DFT results

With DFT (PBE), we obtain for MgZnInAl3O8 (Cm) an energy of mixing from Mg2InAl3O8 and Zn2InAl3O8 in the Cm structure of -0.571 meV/atom.